Measurements on unstrained CaO (Fm-3m) find a static permittivity of 11.8 (ceramic, at 1 MHz). According to r2SCAN+D3(BJ)-ATM, CaO (biaxially strained by +1.6% in the (111) plane) has a static dielectric constant of 14.6.